At the r2SCAN+rVV10 level, MgGa2S4 (space group I-42m) shows a calculated band gap E_g of 2.59 eV.

According to r²SCAN, CaRu2P2 (space group #139) has a phonon-limited resistivity along the most conductive direction at 300 K of 16.57 μΩ·cm, a ratio of the resistivity along the least conductive direction to that along the most conductive of 1.32, a Ziman resistivity ρ_e-ph at T = 77 K (r²SCAN) of 2.86 μΩ·cm, a temperature coefficient of the phonon-limited resistivity at 300 K in r2SCAN of 0.379 % per K, a Drude relaxation time at 300 K (r2SCAN) of 14.1 fs and a r2SCAN plasma frequency of 4.20 eV.

According to GGA-PBEsol, Na4AlGe (space group #129) has a volume per atom of 28.6 A^3/atom.

According to Boltzmann transport at a constant relaxation time (r2SCAN's bands fitted to HSE06's, with spin-orbit coupling), Sr2PdH4 (space group Pnma) (temperature: 600, bands: hse06, doping: 20) has a S (p-type, 10²⁰ cm⁻³, 600 K, constant τ) of 255 μV/K, a conductivity effective mass at a hole concentration of 10²⁰ cm⁻³ and 600 K of 1.26 m_0, a Fermi surface complexity factor at 600 K for a hole concentration of 10²⁰ cm⁻³ of 1.5, a power factor S²σ at optimal hole doping at 600 K for a relaxation time of 10 fs of 18.4 μW/(cm K²), a peak thermoelectric power factor (PF) for holes along the most favourable axis at 600 K with a constant relaxation time of 10 fs of 25.0 μW/(cm K²) and a best-to-worst-axis S²σ ratio at 600 K, at the hole concentration that maximizes the best-axis S²σ of 2.2.

At the r2SCAN, from the Fermi surface level, Mn3PtN antiperovskite shows a mean plasma frequency of 2.40 eV.

At the PBEsol, from the optical spectrum level, Zr6MoTe2 (space group #189) (wavelength: 633, thickness: 10) shows a plasma frequency of the Drude term of 3.11 eV.

At the r2SCAN+rVV10 level, Pb2BiI (space group #166) shows a calculated band gap E_g of 0.00 eV.

At the the Bethe-Salpeter equation (on r2SCAN's bands, from G0W0's gap) level, high-temperature BaGeO3 (gap: G0W0) shows a calculated first bright exciton energy (based on the G0W0 gap) of 5.98 eV.